Computed values

compound & symmetry & case & theory & result \\
\hline
In2Ga2P3Sb & Amm2 & -1.6% uniaxial strain along [100] & DFT (PBE) & maximum distance from P to its first-shell neighbors 2.594 Å; average strain perpendicular to the loading direction 0.386 % \\
B4N3P & No. 8 & (001)-plane biaxial strain: -1.5% & DFT (PBEsol) & maximum distance from P to its first-shell neighbors 1.845 Å; perpendicular strain ε⊥ along the (001) normal 0.778 % \\
LaMoP3 & No. 40 & pressure: 1 GPa & DFT (PBEsol) & maximum distance from P to its first-shell neighbors 2.511 Å; volume change -2.592 % \\
ZrPtP2Cl2 & No. 6 & +0.5% uniaxial strain parallel to [100] & PBE+D3(BJ) & maximum distance from P to its first-shell neighbors 2.738 Å; average strain perpendicular to the loading direction -0.256 % \\
BiP6 & C2/m & +1% uniaxial strain along [001] & DFT (PBEsol) & maximum distance from P to its first-shell neighbors 2.899 Å; average strain perpendicular to the loading direction -0.158 % \\
Ga3NPAs & No. 8 & (001)-plane biaxial strain: +0.5% & DFT (PBEsol) & maximum distance from P to its first-shell neighbors 2.385 Å; perpendicular strain ε⊥ along the (001) normal -0.418 % \\
ordered InP0.75Sb0.25 & No. 38 & - & DFT (PBE) & maximum distance from P to its first-shell neighbors 2.661 Å \\
Ag3PO4 (silver phosphate) & No. 15 & (010)-plane biaxial strain: -2% & DFT (PBE) & maximum distance from P to its first-shell neighbors 1.565 Å; perpendicular strain ε⊥ along the (010) normal 2.667 % \\
ScGa2PO7 & No. 8 & +0.75% uniaxial strain parallel to [010] & DFT-LDA & maximum distance from P to its first-shell neighbors 1.562 Å; average strain perpendicular to the loading direction -0.184 % \\
CoAsP & No. 4 & (001)-plane biaxial strain: -1.2% & DFT (PBE) & maximum distance from P to its first-shell neighbors 2.407 Å \\
In5P2Sb3 & Imm2 & -1% uniaxial strain along [010] & r2SCAN meta-GGA & maximum distance from P to its first-shell neighbors 2.624 Å; average strain perpendicular to the loading direction 0.265 % \\
LiYAgP2 & No. 47 & +2% uniaxial strain parallel to [010] & DFT (PBEsol) & maximum distance from P to its first-shell neighbors 2.203 Å; average strain perpendicular to the loading direction -0.610 % \\
Ge2SbPO & No. 8 & (100)-plane biaxial strain: -1.5% & DFT (PBEsol) & maximum distance from P to its first-shell neighbors 2.369 Å; perpendicular strain ε⊥ along the (100) normal 0.776 % \\
ZrP2 (zirconium diphosphide) & No. 62 & -1% uniaxial strain parallel to [010] & DFT (PBEsol) & maximum distance from P to its first-shell neighbors 2.791 Å; average strain perpendicular to the loading direction 0.238 % \\
MnPS3 (manganese phosphorus trisulfide) & No. 12 & (001)-plane biaxial strain: +0.8% & rev-vdW-DF2 & maximum distance from P to its first-shell neighbors 2.207 Å; perpendicular strain ε⊥ along the (001) normal -0.330 % \\
γ-P3N5 & Imm2 & at 2 GPa & DFT (PBEsol) & maximum distance from P to its first-shell neighbors 1.743 Å; volume change -1.742 % \\
Pb2P2S7 & C2 & +0.5% uniaxial strain along [001] & DFT (PBEsol) & maximum distance from P to its first-shell neighbors 2.153 Å; average strain perpendicular to the loading direction -0.239 % \\
Cs4PF & No. 31 & (001)-plane biaxial strain: +1.5% & DFT (PBEsol) & maximum distance from P to its first-shell neighbors 3.707 Å; perpendicular strain ε⊥ along the (001) normal -0.973 % \\
In4Ga2P3As3 & No. 8 & -0.75% uniaxial strain parallel to [001] & DFT (PBEsol) & maximum distance from P to its first-shell neighbors 2.553 Å; average strain perpendicular to the loading direction 0.199 % \\
NiPS3 (nickel phosphorus trisulfide) & No. 12 & (001)-plane biaxial strain: +0.5% & r²SCAN+rVV10 & maximum distance from P to its first-shell neighbors 2.159 Å; perpendicular strain ε⊥ along the (001) normal -0.189 % \\
Ge2NPO & No. 9 & (001)-plane biaxial strain: +1.2% & DFT (PBEsol) & maximum distance from P to its first-shell neighbors 2.311 Å; perpendicular strain ε⊥ along the (001) normal -0.190 % \\
InVP2Cl2 & No. 38 & - & PBE+D3(BJ) & maximum distance from P to its first-shell neighbors 2.554 Å \\
In5P2As2Sb & No. 44 & (001)-plane biaxial strain: -3% & DFT (PBE) & maximum distance from P to its first-shell neighbors 2.596 Å; perpendicular strain ε⊥ along the (001) normal 3.094 % \\
Ga4Al2P5Sb & No. 8 & (010)-plane biaxial strain: -0.8% & DFT (PBEsol) & maximum distance from P to its first-shell neighbors 2.399 Å; perpendicular strain ε⊥ along the (010) normal 0.484 % \\